crystal  method  length of the breaking Zr-Cl bond in the transition state [Å]  modulus of the imaginary harmonic frequency of the transition structure on a rigid slab [1/cm]  net adsorbate charge at the transition state from Bader analysis [e]  ZPE correction to Ea,fwd [eV]
ZrCl* → Zr* + Cl* on Al-terminated D0₂₃-ZrAl3(110)  rev-vdW-DF2  3.53  70  -0.22  -0.01